DFT results

CuLi₃H₄ (Pmn2₁) by r²SCAN shifted to the HSE06 gap => energy at which direct absorption first reaches 1 per micrometre 3.44 eV, calculated optical absorption onset relative to E_g 0.18 eV, energy at which direct absorption first reaches 10 per micrometre 4.03 eV, direct contribution to the absorption coefficient at 589 nm 0.00 per μm, η_max of an ideal 0.5 μm thick solar cell (direct transitions only) 1.3 %
WHg₂O₄ (C2/c) by r²SCAN shifted to the HSE06 gap => energy at which direct absorption first reaches 1 per micrometre 2.97 eV, calculated optical absorption onset relative to E_g 0.17 eV, energy at which direct absorption first reaches 10 per micrometre 3.43 eV, direct contribution to the absorption coefficient at 589 nm 0.00 per μm, η_max of an ideal 0.5 μm thick solar cell (direct transitions only) 4.6 %
LiBaFeF6 (P312) by r²SCAN+U shifted to the HSE06 gap => energy at which direct absorption first reaches 1 per micrometre 6.37 eV, calculated optical absorption onset relative to E_g 1.05 eV, energy at which direct absorption first reaches 10 per micrometre 6.62 eV, direct contribution to the absorption coefficient at 589 nm 0.00 per μm, η_max of an ideal 0.5 μm thick solar cell (direct transitions only) 0.0 %
alfredopetrovite (Al₂(SeO₃)₃·6H₂O) by r²SCAN+rVV10 shifted to the HSE06 gap => energy at which direct absorption first reaches 1 per micrometre 6.45 eV, calculated optical absorption onset relative to E_g 0.04 eV, energy at which direct absorption first reaches 10 per micrometre 6.79 eV, direct contribution to the absorption coefficient at 589 nm 0.00 per μm, η_max of an ideal 0.5 μm thick solar cell (direct transitions only) 0.0 %
CrLiK₂Br₆ (P3̄m1) by r²SCAN+U+rVV10 shifted to the HSE06 gap => energy at which direct absorption first reaches 1 per micrometre 3.41 eV, calculated optical absorption onset relative to E_g 0.41 eV, energy at which direct absorption first reaches 10 per micrometre 3.49 eV, direct contribution to the absorption coefficient at 589 nm 0.00 per μm, η_max of an ideal 0.5 μm thick solar cell (direct transitions only) 1.6 %
Li4Zn(NH2)6 (C2221) by r²SCAN shifted to the HSE06 gap => energy at which direct absorption first reaches 1 per micrometre 4.43 eV, calculated optical absorption onset relative to E_g 0.04 eV, energy at which direct absorption first reaches 10 per micrometre 5.93 eV, direct contribution to the absorption coefficient at 589 nm 0.00 per μm, η_max of an ideal 0.5 μm thick solar cell (direct transitions only) 0.0 %
GdLa₃O₄Cl₄ (Pmm2) by r²SCAN shifted to the HSE06 gap => energy at which direct absorption first reaches 1 per micrometre 5.93 eV, calculated optical absorption onset relative to E_g 0.18 eV, energy at which direct absorption first reaches 10 per micrometre 6.82 eV, direct contribution to the absorption coefficient at 589 nm 0.00 per μm, η_max of an ideal 0.5 μm thick solar cell (direct transitions only) 0.0 %
PbZrB₂O₆ (R3̄c) by r²SCAN shifted to the HSE06 gap+SOC => energy at which direct absorption first reaches 1 per micrometre 5.04 eV, calculated optical absorption onset relative to E_g 0.18 eV, energy at which direct absorption first reaches 10 per micrometre 5.07 eV, direct contribution to the absorption coefficient at 589 nm 0.00 per μm, η_max of an ideal 0.5 μm thick solar cell (direct transitions only) 0.0 %
Ca₃Cs₂Cl₈ (C2/m) by r²SCAN+rVV10 shifted to the HSE06 gap => energy at which direct absorption first reaches 1 per micrometre 6.75 eV, calculated optical absorption onset relative to E_g 0.17 eV, energy at which direct absorption first reaches 10 per micrometre 7.43 eV, direct contribution to the absorption coefficient at 589 nm 0.00 per μm, η_max of an ideal 0.5 μm thick solar cell (direct transitions only) 0.0 %
Au(H₅O₂)(NO₃)₄·H₂O (C2/c) by r²SCAN+rVV10 shifted to the HSE06 gap => energy at which direct absorption first reaches 1 per micrometre 3.93 eV, calculated optical absorption onset relative to E_g 0.04 eV, energy at which direct absorption first reaches 10 per micrometre 4.14 eV, direct contribution to the absorption coefficient at 589 nm 0.00 per μm, η_max of an ideal 0.5 μm thick solar cell (direct transitions only) 0.0 %
Li3RuO4 (P2/c) by r²SCAN shifted to the HSE06 gap => energy at which direct absorption first reaches 1 per micrometre 2.84 eV, calculated optical absorption onset relative to E_g 0.02 eV, energy at which direct absorption first reaches 10 per micrometre 2.90 eV, direct contribution to the absorption coefficient at 589 nm 0.00 per μm, η_max of an ideal 0.5 μm thick solar cell (direct transitions only) 6.5 %
MgAl₃SiO₉B (Pnma) by r²SCAN shifted to the HSE06 gap => energy at which direct absorption first reaches 1 per micrometre 7.47 eV, calculated optical absorption onset relative to E_g 0.72 eV, energy at which direct absorption first reaches 10 per micrometre 8.46 eV, direct contribution to the absorption coefficient at 589 nm 0.00 per μm, η_max of an ideal 0.5 μm thick solar cell (direct transitions only) 0.0 %